aqueous cleavage of the Si-O bond of Si(OSi(OH)3)2F-OSi(OH)3 (a cluster model of SiO2) by HF, 3 further explicit waters, etchant at 1 mol/L, associative path | PBE0-D3(BJ)/SMD//B3LYP-D4 (remark: this method missed its lab check; the change with temperature is unreliable) | log10 of the Eyring rate per bond in s⁻¹ (80 °C, 1 mol/L of etchant): 3.2
aqueous-phase attack of the OH⁻ ion that cleaves the Si–N bond of Si(NH2)F2-NH2 (a cluster representing silicon nitride), 3 further explicit waters, etchant at 1 mol/L, associative path | ωB97M-V/C-PCM//B3LYP-D4 (remark: this method missed its lab check; the change with temperature is unreliable; ωB97M-V's Si-N barriers are far below those from measured etch rates) | log10 of the Eyring rate per bond in s⁻¹ (80 °C, 1 mol/L of etchant): 5.3
attack of aqueous HCl on native silicon oxide (modeled by the Si(OSiH3)3-H cluster) with rupture of the Si–H bond, 3 further explicit waters, etchant at 1 mol/L, its parts already together, direct path with no adduct | PBE0-D3(BJ)/SMD//B3LYP-D4 (remark: this method missed its lab check; the change with temperature is unreliable) | log10 of the Eyring rate per bond in s⁻¹ (80 °C, 1 mol/L of preassociated etchant): -7.7
F⁻-mediated splitting of Ge(SiH3)(OH)2-SiH3 (SiGe model cluster) at its Ge–Si bond under aqueous conditions, 4 further explicit waters, etchant at 1 mol/L, associative path | LC-ωPBE-D3(BJ)/SMD//B3LYP-D4 (remark: this method missed its lab check; the change with temperature is unreliable; ωB97M-V's barriers for Ge and SiGe are far above those from measured etch rates) | log10 of the Eyring rate per bond in s⁻¹ (80 °C, 1 mol/L of etchant): -10.2
Si-N bond breaking by HF(aq) plus H3O⁺(aq) in SiCN modeled as a Si(NH2)3-N(CH3)2 cluster, 3 further explicit waters, etchant at 1 mol/L, its parts already together, associative path | ωB97M-V/C-PCM//B3LYP-D4 (remark: this method missed its lab check; the change with temperature is unreliable; probably overstates the barrier, as another protonated group would leave first; ωB97M-V's Si-N barriers are far below those from measured etch rates) | log10 of the Eyring rate per bond in s⁻¹ (80 °C, 1 mol/L of preassociated etchant): 7.6
aqueous cleavage of the Si-O bond of Si(OH)3-OSiH3 (a cluster model of SiO2) by water (helped by NH4⁺), 3 further explicit waters, etchant at 1 mol/L, associative path | ωB97M-V/C-PCM//B3LYP-D4 (remark: this method missed its lab check; the change with temperature is unreliable) | log10 of the Eyring rate per bond in s⁻¹ (80 °C, 1 mol/L of etchant): -3.4
NH3-assisted Si-O hydrolysis step in aqueous etching of SiO2 (modeled by the Si(OSiH3)F2-OSiH3 cluster), 3 further explicit waters, etchant at 1 mol/L, associative path | r2SCAN-D4/SMD//B3LYP-D4 (remark: this method missed its lab check; the change with temperature is unreliable) | log10 of the Eyring rate per bond in s⁻¹ (80 °C, 1 mol/L of etchant): 5.1
the aqueous cleavage of the Si-O bond of Si(OSiH3)2(CH3)-OSiH3 (a cluster model of a low-k organosilicate) by water (helped by H2PO4⁻), 3 further explicit waters, etchant at 1 mol/L, associative path | ωB97M-V/C-PCM//B3LYP-D4 (remark: this method missed its lab check; the change with temperature is unreliable) | log10 of the Eyring rate per bond in s⁻¹ (80 °C, 1 mol/L of etchant): -0.9 | log10 of the Eyring rate per bond in s⁻¹ (160 °C, 1 mol/L of etchant): -0.2